We ran r²SCAN on CaTiN2 in Pmmn and found that its electric field gradient (EFG) Vzz at calcium nuclei is -0.64 ×10²¹ V/m², its Ca quadrupolar asymmetry parameter ηQ is 0.12, its abs(CQ) for Ca is 0.630 MHz, its highest nuclear quadrupole resonance frequency of calcium is 0.135 MHz, its electric field gradient (EFG) Vzz at titanium nuclei is 1.76 ×10²¹ V/m² and its Ti quadrupolar asymmetry parameter ηQ is 0.68.
We ran r²SCAN on LaMgTl in P-62m and found that its electric field gradient (EFG) Vzz at lanthanum nuclei is 10.4 ×10²¹ V/m², its La quadrupolar asymmetry parameter ηQ is 0.70, its abs(CQ) for La is 51.9 MHz, its highest nuclear quadrupole resonance frequency of lanthanum is 10.5 MHz, its electric field gradient (EFG) Vzz at magnesium nuclei is -0.41 ×10²¹ V/m² and its Mg quadrupolar asymmetry parameter ηQ is 0.12.
When CsRbK4Bi2 in P-6m2 is calculated with r²SCAN+rVV10, the electric field gradient (EFG) Vzz at cesium nuclei is 15.1 ×10²¹ V/m², the Cs quadrupolar asymmetry parameter ηQ is 0.00, the abs(CQ) for Cs is 1.26 MHz, the highest nuclear quadrupole resonance frequency of cesium is 0.269 MHz, the electric field gradient (EFG) Vzz at rubidium nuclei is 7.74 ×10²¹ V/m² and the Rb quadrupolar asymmetry parameter ηQ is 0.00.
When SiAs2 in Pnma is calculated with r²SCAN+rVV10, the electric field gradient (EFG) Vzz at silicon nuclei is -0.74 ×10²¹ V/m² and the Si quadrupolar asymmetry parameter ηQ is 0.79.
We ran r²SCAN on ZrTi2GaC in P4/mmm and found that its electric field gradient (EFG) Vzz at carbon nuclei is 0.54 ×10²¹ V/m² and its C quadrupolar asymmetry parameter ηQ is 0.00.
When BaScGe in P4/nmm is calculated with r²SCAN, the electric field gradient (EFG) Vzz at barium nuclei is 2.35 ×10²¹ V/m², the Ba quadrupolar asymmetry parameter ηQ is 0.00, the abs(CQ) for Ba is 13.4 MHz, the highest nuclear quadrupole resonance frequency of barium is 6.69 MHz, the electric field gradient (EFG) Vzz at scandium nuclei is 4.03 ×10²¹ V/m² and the Sc quadrupolar asymmetry parameter ηQ is 0.00.
We ran r²SCAN on TiNb2Ir in P4_2/mmc and found that its electric field gradient (EFG) Vzz at titanium nuclei is 3.05 ×10²¹ V/m², its Ti quadrupolar asymmetry parameter ηQ is 0.00, its abs(CQ) for Ti is 18.2 MHz, its highest nuclear quadrupole resonance frequency of titanium is 3.90 MHz, its electric field gradient (EFG) Vzz at niobium nuclei is 11.9 ×10²¹ V/m² and its Nb quadrupolar asymmetry parameter ηQ is 0.06.
We ran r²SCAN on BaRhO2 in Cmcm and found that its electric field gradient (EFG) Vzz at barium nuclei is -13.6 ×10²¹ V/m², its Ba quadrupolar asymmetry parameter ηQ is 0.73, its abs(CQ) for Ba is 77.6 MHz, its highest nuclear quadrupole resonance frequency of barium is 42.1 MHz, its electric field gradient (EFG) Vzz at oxygen nuclei is -8.07 ×10²¹ V/m² and its O quadrupolar asymmetry parameter ηQ is 0.21.
When NbW3(PO4)6 in P1 is calculated with r²SCAN+U, the electric field gradient (EFG) Vzz at niobium nuclei is 2.31 ×10²¹ V/m², the Nb quadrupolar asymmetry parameter ηQ is 0.40, the abs(CQ) for Nb is 17.8 MHz and the highest nuclear quadrupole resonance frequency of niobium is 2.94 MHz.
When Ti3Al2Sn in Cmmm is calculated with r²SCAN, the electric field gradient (EFG) Vzz at aluminum nuclei is -2.67 ×10²¹ V/m², the Al quadrupolar asymmetry parameter ηQ is 0.03, the abs(CQ) for Al is 9.47 MHz, the highest nuclear quadrupole resonance frequency of aluminum is 2.84 MHz, the electric field gradient (EFG) Vzz at tin nuclei is -14.0 ×10²¹ V/m² and the Sn quadrupolar asymmetry parameter ηQ is 0.24.
We ran r²SCAN+rVV10 on SrEuBr2F2 in P4mm and found that its electric field gradient (EFG) Vzz at strontium nuclei is 2.54 ×10²¹ V/m², its Sr quadrupolar asymmetry parameter ηQ is 0.00, its abs(CQ) for Sr is 18.7 MHz, its highest nuclear quadrupole resonance frequency of strontium is 3.12 MHz, its electric field gradient (EFG) Vzz at europium nuclei is 4.97 ×10²¹ V/m² and its Eu quadrupolar asymmetry parameter ηQ is 0.00.
We ran r²SCAN+U on Cu3BrF4 in P-1 and found that its electric field gradient (EFG) Vzz at bromine nuclei is -11.4 ×10²¹ V/m², its Br quadrupolar asymmetry parameter ηQ is 0.83, its abs(CQ) for Br is 84.8 MHz and its highest nuclear quadrupole resonance frequency of bromine is 47.0 MHz.
We ran r²SCAN on Na6O(AsO4)Br in F-43m and found that its electric field gradient (EFG) Vzz at sodium nuclei is 2.50 ×10²¹ V/m², its Na quadrupolar asymmetry parameter ηQ is 0.29, its abs(CQ) for Na is 6.29 MHz, its highest nuclear quadrupole resonance frequency of sodium is 3.19 MHz, its electric field gradient (EFG) Vzz at arsenic nuclei is 0.00 ×10²¹ V/m² and its electric field gradient (EFG) Vzz at bromine nuclei is 0.00 ×10²¹ V/m².
When Ba6IrAg2 in P2_1/c is calculated with r²SCAN, the electric field gradient (EFG) Vzz at silver nuclei is 3.42 ×10²¹ V/m² and the Ag quadrupolar asymmetry parameter ηQ is 0.78.
We ran r²SCAN on Ca2AlSi in Amm2 and found that its electric field gradient (EFG) Vzz at aluminum nuclei is -1.06 ×10²¹ V/m², its Al quadrupolar asymmetry parameter ηQ is 0.93, its abs(CQ) for Al is 3.77 MHz, its highest nuclear quadrupole resonance frequency of aluminum is 1.01 MHz, its electric field gradient (EFG) Vzz at silicon nuclei is 0.37 ×10²¹ V/m² and its Si quadrupolar asymmetry parameter ηQ is 0.51.
We ran r²SCAN+rVV10 on Zr3TaTe8 in R-3m and found that its electric field gradient (EFG) Vzz at zirconium nuclei is -5.30 ×10²¹ V/m², its Zr quadrupolar asymmetry parameter ηQ is 0.39, its abs(CQ) for Zr is 22.6 MHz, its highest nuclear quadrupole resonance frequency of zirconium is 6.58 MHz, its electric field gradient (EFG) Vzz at tantalum nuclei is -15.2 ×10²¹ V/m² and its Ta quadrupolar asymmetry parameter ηQ is 0.00.